Si(001)–SiO$_{2}$ interface model 3, Si atom (bonded to 4 Si at 2.35 to 2.48 Å; 2.2 Å from the defect's centre; 7.6 Å into the Si from the interface) at a Si vacancy (charge -1; spin moment 1 μB; 8.8 Å into the Si from the interface) in a stack by PBEsol ΔSCF on HSE06 geometries (remark: atoms' shifts narrowly missed their lab check; one small model of the interface; the mean of any spin-split line; atoms move off their sites; the frozen core made Si's shifts 12% too large in test molecules) => Si 2p CLS vs. the average BE inside defect-free Si -0.42 eV